First-principles data

We ran HISS on NaTbO2 in I41/amd (+1% biaxial strain in the (001) plane, other dimensions held) and found that its largest spin moment on one atom is 5.909 μB, its energy relative to the unstrained cell is 2.786 meV/atom and its mean in-plane stress, positive in tension is 3.137 GPa.
When V₄SnTe₈ (vanadium tin telluride) in #216 is calculated with PBEsol, the volume is 25.3 Å³ per atom.
When ordered W₀.₈Mo₀.₂ in #69 is calculated with PBEsol, the volume is 15.6 Å³ per atom.
When WMoN in P4/nmm is calculated with optB86b-vdW, the density of states within about 0.2 eV of the Fermi level is 0.421 states/eV per atom.
When intermetallic MoRh in #11 is calculated with r2SCAN+SOC, the formation energy is -0.19 eV per atom.
When ordered GaP₀.₈Sb₀.₂ in #119 (constrained to the In₅P₄Sb lattice) is calculated with PET-OMAD-S (machine-learned potential), the lowest optical phonon at the zone centre (negative if imaginary) is 55.56 cm⁻¹.
When Ba2CrSbO6 in Fm-3m (+1.5% biaxial strain in the (111) plane, other dimensions held) is calculated with HSE06, the net magnetic moment is 0.30 μB per atom.
We ran r²SCAN on Li2SrI4 in C2/m and found that its hole mass (harmonic mean over directions) is 0.983 m_e.